DFT results

optB88-vdW//r2SCAN+rVV10 predicts that the reaction [C6H6N]* + Hf(OtBu)4 → OtBu* + [C6H6N]Hf(OtBu)3 (Hf(OtBu)4 = tetrakis(tert-butoxo)hafnium) at a full inhibitor layer of aniline (bound by aniline → C6H6N* + ½ H2; 5.4 per nm²), less one molecule per cell, on clean copper (111) surface (1.48 nm² cell) (remark: not checked against measurements; a higher saddle may lie on the way; a surface atom is drawn up, over an unknown barrier; an inhibitor lifts off the surface, over an unknown barrier; an unconfirmed saddle) has a TS energy relative to separated reactants of 1.36 eV and a barrier height measured from the adsorbed state of 2.53 eV.
ωB97M-V//r2SCAN+rVV10 predicts that the reaction Mo(MeCp)(CO)2(NO) → Mo(MeCp)(CO)(NO)* + CO (Mo(MeCp)(CO)2(NO) = dicarbonyl(methylcyclopentadienyl)(nitrosyl)molybdenum) at a full inhibitor layer of acetylacetone (enol) (bound by Hacac + OH* → C5H7O2* + H2O; 3.6 per nm²), less one molecule per cell, on amorphous Al2O3 surface bearing 7.2 OH groups per nm² (1.11 nm² cell) (remark: not checked against measurements; one patch of a glass that a learned potential made; the slab has a lower form) has a TS energy relative to separated reactants of 1.07 eV, a barrier height measured from the adsorbed state of 1.81 eV, a transition-state destabilization by the inhibitor (positive if raised), inhibited minus uninhibited surface at their respective best sites of 1.26 eV, a reaction energy before product desorption, relative to the separated reactants of 0.62 eV and a ΔE_rxn (separated reactants → separated products) of 0.77 eV.